Simulation summary

Within PBEsol, Al1 Ga1 In2 N4 (#156) (-0.8% biaxial strain in the (0001) plane) is found to have a hole mass (harmonic mean over directions) of 0.257 m_e, an energy relative to the unstrained cell of 1.664 meV/atom and a mean in-plane stress, positive in tension of -2.539 GPa.
Within GFN1-xTB (tight binding), h-BN (P63/mmc) (+1.6% uniaxial strain along [11-20]) (remark: doubtful) is found to have a hole mass (harmonic mean over directions) of 1.266 m_e.
Within PBEsol, Al2 As1 P1 (#160) is found to have a hole mass (harmonic mean over directions) of 0.283 m_e, a shear modulus (Hill average) of 42.48 GPa, a Young's modulus (Hill average) of 108.1 GPa, an elastic constant C11 of 144.2 GPa and an elastic constant C12 of 51.23 GPa.
Within PBE, Hf2 S8 Ti1 Zr1 (#10) is found to have a hole mass (harmonic mean over directions) of 0.584 m_e.
A sheet of GaSnSbS4 was studied in r2SCAN, where its hole mass (harmonic mean over directions) equals 0.375 m_e.
Ge3 Si7 (#44) (+3% biaxial strain in the (001) plane) was studied in r2SCAN (remark: doubtful: the gap is so narrow that the bands may be inverted), where its hole mass (harmonic mean over directions) equals 0.163 m_e.
Within PBEsol, BaSrSnTiO6 (Pmmm) is found to have a hole mass (harmonic mean over directions) of 1.141 m_e.
Within LDA, As2 Ga2 In3 P3 (#44) (-0.75% biaxial strain in the (010) plane) is found to have a hole mass (harmonic mean over directions) of 0.087 m_e, an energy relative to the unstrained cell of 1.205 meV/atom and a mean in-plane stress, positive in tension of -1.097 GPa.
Within r2SCAN, an isolated sheet of In2 S1 Se1 is found to have a hole mass (harmonic mean over directions) of 3.620 m_e.
Within PBEsol+D3, Ruddlesden-Popper Sr2SnO4 (I4/mmm) (+1% biaxial strain in the (001) plane, other dimensions held) is found to have a hole mass (harmonic mean over directions) of 1.335 m_e.
N2 O3 S3 Tl2 (#6) was studied in revPBE, where its hole mass (harmonic mean over directions) equals 1.613 m_e.
Within PBE, Ge2 O8 Si1 Sn1 (#5) is found to have a hole mass (harmonic mean over directions) of 3.232 m_e.
Mg3 O5 Zn2 (#12) (-1.5% uniaxial strain along [001]) was studied in PBE (remark: doubtful), where its hole mass (harmonic mean over directions) equals 0.961 m_e.
Within rVV10, As1 Ga1 P2 Te6 (#146) (remark: doubtful: the gap is so narrow that the bands may be inverted) is found to have a hole mass (harmonic mean over directions) of 0.219 m_e.
Within PBEsol, Al4 As3 P1 (#160) is found to have a hole mass (harmonic mean over directions) of 0.272 m_e, a shear modulus (Hill average) of 40.93 GPa, a Young's modulus (Hill average) of 104.0 GPa, an elastic constant C11 of 138.3 GPa and an elastic constant C12 of 48.71 GPa.
Within r2SCAN, cubic lead zirconate (remark: doubtful) is found to have a hole mass (harmonic mean over directions) of 1.585 m_e.
thallium gallium diselenide (TlGaSe2) (#23) (+3% uniaxial strain along [010], other dimensions held) was studied in PBE, where its hole mass (harmonic mean over directions) equals 0.596 m_e, its energy relative to the unstrained cell equals 2.465 meV/atom and its uniaxial stress, positive in tension equals 0.994 GPa.
BST50 (BaSrTi2O6) (#123) was studied in r2SCAN (remark: doubtful), where its hole mass (harmonic mean over directions) equals 1.138 m_e.
Al4 B3 P7 (#8) (-0.5% biaxial strain in the (001) plane) was studied in PBE+D3, where its hole mass (harmonic mean over directions) equals 0.357 m_e.
lanthanum scandate (LaScO3) (#156) was studied in rSCAN, where its hole mass (harmonic mean over directions) equals 1.914 m_e.
O6 Pb2 Sc1 Ta1 (#38) (+4.5% biaxial strain in the (100) plane, other dimensions held) was studied in PBE, where its hole mass (harmonic mean over directions) equals 0.747 m_e, its energy relative to the unstrained cell equals 26.88 meV/atom and its mean in-plane stress, positive in tension equals 5.931 GPa.
Within rVV10+U, sodium lanthanum titanate (NaLaTi2O6) (#123) (remark: doubtful) is found to have a hole mass (harmonic mean over directions) of 1.256 m_e.
Sc2 Se2 Te1 (#166) was studied in LDA, where its hole mass (harmonic mean over directions) equals 0.256 m_e.
Within LDA, zinc-blende aluminum arsenide (#216) (+3% shear strain between [001] and [110]) is found to have a hole mass (harmonic mean over directions) of 0.241 m_e, an energy relative to the unstrained cell of 3.380 meV/atom and a shear stress of 1.607 GPa.